Calculated properties

Task: estimate the r2SCAN result for V_O with 2 added H near the a-Al2O3/a-SiO2 interface (distance from interface 1 into the amorphous Al2O3: 2.6 Å) (remark: one site in one model; a nearby site is lower; a lower state of another sort isn't counted; a lower structure may be missing; the passivant doesn't stay bonded at the defect; includes a wider rearrangement of the stack; not checked against measurements).
Answer: EB (positive = exothermic binding) from 2 atomic H, same charge +2 on both sides of the reaction 5.88 eV

Task: estimate the r2SCAN+rVV10 result for a P-3m1 hexagonal La2O3 (01-11) film, free-standing, 6 cation layers (each face with 1 O swapped for 2 Cl apiece per 55 Å² cell, 2 × 1 lateral supercell, indexing cell 3.9 × 3.9 × 6.1 Å) (remark: not checked against measurements; the k-mesh can miss a band edge).
Answer: ionisation energy I (mean of top and bottom faces) 7.33 eV, electron affinity referenced to the mean vacuum level of the two surfaces 3.12 eV and calculated bandgap (counting any surface states) 4.2 eV

Task: estimate the r2SCAN result for RuSi (Pm-3m) (in compression along [100], other stresses relaxed) (remark: past the first instability in r2SCAN).
Answer: ε_trans along [010] at ε_axial = −12% 3.3 %, ε_trans along [010] at ε_axial = −14% 4.1 %, ε_trans along [010] at ε_axial = −16% 5.9 %, ε_trans along [010] at ε_axial = −17% 7.1 % and ε_trans along [010] at ε_axial = −18% 8.4 %

Task: estimate the DD-PBE0 + transition-state theory with r2SCAN prefactors result for Cl_i in low-density a-InGaZnO4 (ρ = 5.53 g/cm³) (site-averaged) (remark: a learned potential made the glass; not checked against measurements; a lower hop is often missed; one hop doesn't show how mobile it is).
Answer: log10 of the lowest-barrier hop rate per second, charge -1, Cl moving to another site, at 100 °C -0.4, log10 of the lowest-barrier hop rate per second, charge -1, Cl moving to another site, at 250 °C 3.5 and log10 of the lowest-barrier hop rate per second, charge -1, Cl moving to another site, at 400 °C 5.7

Q: What does PBEsol give for polar orthorhombic (Pca21) ZrO2 with Si on 3.12% of the cation sites and Ti on 3.12% of the cation sites (stress-free, one quasi-random Zr30SiTiO64 cell) (remark: not checked against measurements; the polar phase is strongly distorted)?
A: The a is 5.263 Å, the unit-cell parameter b is 5.050 Å and the cell length c is 5.061 Å.

Task: estimate the HSE06-D3(BJ)//r2SCAN+rVV10 result for the reaction InCH3(g) + H* → InH(CH3)* (insertion in a surface bond) at a surface N atom on InN (000-1) face covered with adsorbed hydrogen (H coverage of 3/4 monolayer, surface supercell of 1.30 nm²) (remark: not checked against measurements).
Answer: activation barrier relative to the adsorbed state 1.76 eV, apparent activation energy (TS relative to the separated reactants) 0.24 eV and reverse activation barrier Ea(rev) 1.07 eV

Q: What does r2SCAN give for cubic PtAl2 (Fm-3m) (fluorite phase, compressive loading parallel to [111], uniaxial stress condition) (remark: past the first instability in r2SCAN)?
A: The σ_true (compression positive) at compressive strain ε = 20% is 30.2 GPa, the σ_true (compression positive) at compressive strain ε = 22% is 32.8 GPa and the σ_true (compression positive) at compressive strain ε = 24% is 31.9 GPa.

Q: What does transition-state theory on HSE06-D3(BJ)//r2SCAN+rVV10 with a CCSD(T) cluster correction give for the reaction SnCl2(g) + H* → SnHCl2* (insertion in a surface bond) at a surface Si atom on H-covered Si(111) (1.15 nm² cell) (remark: not checked against measurements)?
A: The log_10 k(800 °C) for barrier crossing by the adsorbed reactant (k in s⁻¹) is 5.0 and the log_10 k(1000 °C) for barrier crossing by the adsorbed reactant (k in s⁻¹) is 6.2.

Q: What does PW6B95-D3(BJ)//ωB97X-D3(BJ) give for the gas-phase abstraction SiH(N(CH3)2)3 + Br → Si(N(CH3)2)3 + HBr?
A: The ΔrH(298 K) is 25.2 kJ mol⁻¹.

Q: What does RPBE give for a nitrogen interstitial next to a titanium vacancy in orthorhombic Al2Ti (Cmmm) (with lattice parameters ordered a < b) (remark: not checked against measurements)?
A: The formation energy above that of the most favorable N site, at the Al-rich extreme where the formation energy of a native defect falls to zero is 0.15 eV, the formation energy above that of the most favorable N site, at the Ti-rich extreme where the formation energy of a native defect falls to zero is 1.55 eV and the E_f − E_f,min for N sites at mid-range chemical potentials is 0.85 eV.

Q: What does r2SCAN give for an N vacancy with added F near the interface of Al2O3 on Al0.25Ga0.75N(0001) (4.0 Å into the Al0.25Ga0.75N from interface 1, the Ga face, (0001), of Al0.25Ga0.75N against Al2O3) (remark: one site in one model; not checked against measurements)?
A: The ΔE_rxn for passivation at EF = (EC + EV)/2 of Al0.25Ga0.75N (molecular F2 reservoir, negative = exothermic) is -4.89 eV and the defect passivation reaction energy from HF evolving 1/2 H2, exothermic negative, EF at midgap of Al0.25Ga0.75N is -2.07 eV.

Q: What does PBEsol give for a tin atom occupying a carbon lattice site in 3C-SiC (defect charge +2, spin magnetic moment 2 μB) (remark: rough, as its electronic state depends on the k-points)?
A: The minimum principal value of the onsite force-constant tensor Φii of the tin atom is 15.9 eV/Å², the on-site force constant of Sn along the intermediate principal axis is 15.9 eV/Å² and the on-site force constant of Sn along the stiffest direction is 23.3 eV/Å².

Task: estimate the r2SCAN result for an In atom (neighbours O at 2.04, 2.14, 2.18, 2.21 and 2.45 Å; H at 1.87 Å; nearest metal In at 3.27 Å; 1.87 Å from the defect) at an O vacancy holding one H (charge -1; as H on metal; the missing O was bonded to 3 In; nearest metals In at 1.7 Å, In at 1.9 Å, In at 2.2 Å, In at 3.3 Å and In at 3.7 Å) in amorphous In2O3 (remark: not checked against measurements; a learned potential made the glass; the structure isn't a minimum in HSE06; it may ionize in a larger cell; metals trap two of the electrons, and in HSE06 such forms are almost never as stable as charge +1; without the cell's charged background, about 0.2 eV higher per unit of positive charge; with the core hole its sign may differ).
Answer: initial-state ΔBE(In 1s) vs. the In mean in the defect-free film -0.26 eV and In 1s binding energy shift without final-state effects, relative to the same atom in the absence of the defect -0.02 eV

Task: estimate the r2SCAN+rVV10 result for FE Hf0.5Zr0.5O2 (orthorhombic, Pca21, (001) orientation) contacted on both sides by ZrN(001) electrodes shorted together (8 cation planes thick, ordered alloy, rock-salt ZrN strained to fit the film, abrupt single-domain model, polarization counted from cubic fluorite, at the interface that the polarization points away from) (remark: not checked against measurements; the film reconstructed here).
Answer: areal number density of film Hf to electrode N contacts 1.9 per nm², shortest Hf(film)–N(electrode) distance 2.67 Å, avg. contact length, film Hf to electrode N 2.67 Å, areal number density of zirconium–zirconium contacts between film and electrode 11.4 per nm², shortest interatomic distance between zirconium in the film and zirconium in the electrode 3.35 Å and average Zr(film)–Zr(electrode) contact distance 3.54 Å

Q: What does DD-r2SCAN give for Ge on Si's site next to a vacancy of Si in α-quartz SiO2 (P3221) (in its lowest form at each charge) (remark: depends on the cell's size; not checked against measurements)?
A: The minimum principal component of the elastic dipole tensor for q = 0 (positive = expansive) is -21.3 eV, the middle principal value of the elastic dipole tensor Pij at q = 0 (positive = expands the crystal) is 3.9 eV and the largest principal value of the elastic dipole tensor in charge state 0 (positive for lattice expansion) is 11.4 eV.

Task: estimate the ωB97X-D3(BJ) result for gaseous CoCp(C2Me2) (name: (2-butyne)(cyclopentadienyl)cobalt) (remark: a ground state's spin is unsure).
Answer: zero-point energy correction 4.673 eV

Task: estimate the DD-PBE0 on r2SCAN geometries result for Sr_i in a-SiBCN:H (8% H) (EF at midgap) (remark: not checked against measurements; the glass is a bond-switching model; no lower charge was tried; the guest binds to a flaw of the glass in some cells).
Answer: most stable charge state 0.00 e

Q: What does HSE06 on r2SCAN geometries give for a Zn atom (bonded to 4 O; to 5 O without the defect; 2.30 Å from the defect) at an O vacancy holding one H (charge +1; as H on metal; the missing O was bonded to 1 Ga and 2 Zn; nearest metals Zn at 2.0 Å, Ga at 2.1 Å, Zn at 2.3 Å, Ga at 2.9 Å and Ga at 3.2 Å) in amorphous oxide of Ga and Zn in the atomic ratio 1:1 (remark: such values missed their lab check; a learned potential made the glass)?
A: The QCC C_Q for Zn-67 is 15.0 MHz.

Task: estimate the r2SCAN result for La replacing Si in a stack of amorphous HfO2 and amorphous SiO2 between TiN(001) electrodes, O excess 1.7 nm⁻² (3.5 Å from the electrode's outer plane at interface 2 (with the amorphous SiO2), in the amorphous SiO2, at a site bonded to 4 O, 8.6×10¹³ per cm²) (remark: one site in one model; the defect moves or rebonds away from this site; includes another atom's leaving its site; not checked against measurements).
Answer: formation energy at the electrode's Fermi level (against double hcp La and Si) -1.29 eV

Task: estimate the rev-vdW-DF2 result for SiH4* → SiH3* + H* on O-precovered, Si-terminated tetragonal WSi2(112) (14.5 O/nm²) (surface cell area 1.24 nm²) (remark: this method missed its lab check on clean surfaces' barriers; the surface itself rearranges; the layer rearranges into a lower form than its reference; the layer has a lower arrangement that the search missed; the barrier may be too high, as the path starts above the reactants' lowest state; the layer rearranges into a higher form than its reference, and a lower one may exist; may include a further rebuilding of the surface).
Answer: transition-state energy relative to the separately adsorbed products 2.23 eV

Q: What does HSE06 give for Pd on Ga's site in zinc-blende GaP (F-43m) (in its lowest form at each charge) (remark: not checked against measurements)?
A: The ΔE_form at ε_vol = -1.5% (hydrostatic), q = -2, EF at VBM is -4 meV, the ΔE_form at ε_vol = +1.5% (hydrostatic), q = -2, EF at VBM is 1 meV, the E_f(ε) − E_f(0) for charge state q = -2 with EF at the VBM, biaxial strain ε = -2% in the (001) plane, most favorable orientation is -238 meV, the E_f(ε) − E_f(0) for charge state q = -2 with EF at the VBM, biaxial strain ε = +2% in the (001) plane, most favorable orientation is -422 meV, the strain-induced shift in formation energy for the lowest-energy defect orientation, uniaxial stress along [110], -1% strain, q = -2, EF = E_VBM is -165 meV and the strain-induced shift in formation energy for the lowest-energy defect orientation, uniaxial stress along [110], +1% strain, q = -2, EF = E_VBM is -104 meV.

Task: estimate the r2SCAN+rVV10 result for a neutral P atom on As's site in clean GaAs(001)-c(4×4)β, strained by +3.0% in its plane (1.35 nm² cell) (remark: this method missed its lab check).
Answer: E_seg(8→1) (negative = favourable) 0.34 eV, segregation energy from the eighth atomic layer to the second atomic layer (a fourfold site next to two anions) (negative if favourable) 0.10 eV, segregation energy from the eighth atomic layer to the second atomic layer (a threefold site next to one anion) (negative if favourable) 0.21 eV, segregation energy from the eighth atomic layer to the fourth atomic layer (negative if favourable) -0.10 eV and ΔE_seg from layer 8 to layer 6 (negative values favour segregation) 0.01 eV

Task: estimate the ωB97M-V/SMD//B3LYP-D4 result for the aqueous cleavage of the Si-O bond of Si(OH)-O at a corner of the cage Si4O6, whose other corners bear H (a cluster model of SiO2) by water (helped by H3PO4) (explicit solvation by 3 further H2O, 1 mol dm⁻³ etchant, by an associative mechanism) (remark: this method missed its lab check; the change with temperature is unreliable).
Answer: free energy of activation ΔG_act (80 °C, max. rise from reactants or any prior minimum) 74.4 kJ mol⁻¹, base-10 logarithm of the per-bond Eyring rate in s⁻¹ at 80 °C and an etchant concentration of 1 mol L⁻¹ 1.9, free energy of activation ΔG_act (160 °C, max. rise from reactants or any prior minimum) 91.0 kJ mol⁻¹ and base-10 logarithm of the per-bond Eyring rate in s⁻¹ at 160 °C and an etchant concentration of 1 mol L⁻¹ 2.0

Q: What does HSE06 ΔSCF on r2SCAN+rVV10 geometries give for a Cl atom (bonded to Ta; one of 5 alike) of intact adsorbed TaCl5 on clean GaAs(110) (adsorption density 0.74 nm⁻²) (remark: not checked against measurements; less sure, as electrons probably drifted into a level that the hole pulls down)?
A: The EB(Cl 2p3/2) minus mean EB of the 5 Cl bonded to Ta in gaseous TaCl5 is -1.93 eV.

Task: estimate the HSE06 band edges on the r2SCAN+rVV10 line-up result for an MFM capacitor at V = 0 (film: Pca21 HfO2 (111), both electrodes: Ru (0001)) (6 cation planes thick, hcp Ru strained to fit the film, abrupt single-domain model, polarization counted from cubic fluorite, with 1/2 O removed and 1/2 F added for each outermost cation at its top interface, polarized toward the top interface) (remark: this method missed its lab check).
Answer: electron barrier height for polarization directed away from the interface 2.50 eV, Φn (P pointing toward the interface) 2.63 eV, p-type SBH (polarization away from the interface) 3.59 eV and hole barrier height for polarization directed toward the interface 3.46 eV

Task: estimate the rev-vdW-DF2//r2SCAN+rVV10 result for Hf(NMe2)4 adsorbed on bare Ge(111), with adatoms and rest atoms (2×2) (associative (non-dissociative) adsorption at 0.60 nm⁻²) (remark: the same calculation in r2SCAN+rVV10 missed its lab check).
Answer: energy of adsorption, negative when adsorption is favorable -1.10 eV

Task: estimate the RPBE result for diffusion of the pair of substitutional S and a vacancy on Ni sites along the Σ7 (321)[-111] symmetric tilt grain boundary in CsCl-type NiAl (remark: not checked against measurements).
Answer: defect segregation energy with respect to bulk NiAl (negative = bound) -1.38 eV

Task: estimate the r2SCAN+rVV10 result for the etch step *Pt + *OH + HBr(g) → *Pt-Br + H2O(g) (HBr turning OH into H2O; once the site has reacted with 1 HBr) on Pt(111) with 0.25 ML O in fcc hollow sites (2×2) (1.07 nm² surface cell) (remark: not checked against measurements; its electronic state is in doubt).
Answer: binding energy of the reactant on the surface before reaction (negative if bound) -0.61 eV, net reaction energy including product desorption, relative to the separated reactants -1.64 eV, energy of reaction from the isolated reactants to the adsorbed products, without desorption -2.14 eV and product desorption energy 0.50 eV

Task: estimate the r2SCAN+rVV10 result for trigonal SnS2 (P-3m1) (1T, (0001)[-1100] shear, other stresses relaxed) (remark: the indices depend on the axes' setting, which may be turned 180° about c from the usual one).
Answer: minimum eigenvalue of the acoustic tensor at 10.5% shear strain -0.4 GPa

Task: estimate the PW6B95-D3(BJ)//ωB97X-D3(BJ) result for the ligand redistribution NiCl2(g) + AlH(CH3)2(g) → NiHCl(g) + Al(CH3)2Cl(g) (remark: not checked against measurements).
Answer: ΔrH(298 K) -23.8 kJ mol⁻¹

Q: What does r2SCAN ΔSCF on r2SCAN+rVV10 geometries give for an N atom (in NH2; bonded to 2 H, and to 2 Cu of the surface) of the adsorbed product of the step NH3 → NH2* + H* (NH3 dissociates at a bond to H) on adsorbate-free Cu(100) (adsorption density 0.99 nm⁻²) (remark: the product may have lower forms)?
A: The N 1s binding energy (referenced to the Fermi level, calibrated to one measured line) is 397.55 eV.

Q: What does rev-vdW-DF2 give for gaseous Al2(C6H15OSi)4H2 (C6H15OSi has SMILES CC(C)(C)[Si](C)(C)[O-]) (from the crystal with space group Pbcn, 4 formula units per primitive cell)?
A: The net dipole moment is 0.45 D and the mean r(Al–O) is 1.802 Å.